{"compound": "PbInBr2F", "space_group": "Pmmn", "method": "r²SCAN+rVV10", "theoretical least direct gap with spin-orbit coupling [eV]": 2.27}